compound	system	method	remark	electron affinity (EA) [eV]
molybdenum disulfide (MoS2)	freestanding sheet	MS2	-	4.26
cadmium bromide (CdBr2)	freestanding sheet	HSEsol	-	3.62
molybdenum ditelluride (MoTe2)	freestanding sheet, two monolayers stacked with a 180° twist, tellurium above molybdenum	rev-vdW-DF2	-	4.08
S1 Se1 Si1	freestanding sheet, bilayer, parallel stacking, Se over Se	LDA	doubtful	5.70
tungsten disulfide (WS2)	freestanding sheet, two monolayers stacked with a 180° twist, sulfur above tungsten	LDA	-	3.82
MoSTe	sheet, two layers, parallel, Te over a hollow	PBE+D3(BJ)	doubtful	5.79
hafnium diselenide (HfSe2)	freestanding sheet, bilayer, 180° twist, Se above a hollow site	PBE+D3(BJ)	-	5.54
gallium selenide (GaSe)	freestanding sheet, two monolayers in the same orientation, selenium above gallium	HSE	-	3.46
As1 Cd2 I1	freestanding sheet, bilayer, 180° twist, I above a hollow site	rSCAN	doubtful	4.06
CdI2	sheet, two layers, parallel, I over Cd	PBE+D3(BJ)	-	4.04
InGaS2	sheet	r²SCAN	doubtful	4.35
Se1 Te1 W1	freestanding sheet, bilayer, 180° twist, Te above a hollow site	LDA	doubtful	4.68
GaTe	sheet	PBE+D3(BJ)	-	3.79
GaS	sheet, two layers, turned 180°, S over S	PBE+D3(BJ)	-	3.78
tin diselenide (SnSe2)	freestanding sheet, two monolayers stacked with a 180° twist, selenium above selenium	r²SCAN	-	5.37
bismuth telluride (Bi2Te3)	freestanding sheet, bilayer, parallel stacking, Te over Te	LDA	-	4.57